r2SCAN run on AgNiTe (F-43m, no. 216) finished: D(EF) = 0.58 per eV per atom
r2SCAN run on La3W2N6 (I4/mmm) finished: D(EF) = 0.36 per eV per atom
r2SCAN run on LiPdGa2 (Fm-3m, no. 225) finished: D(EF) = 0.20 per eV per atom
r2SCAN run on Ti2PdAl3 (P63/mmc, no. 194) finished: D(EF) = 0.52 per eV per atom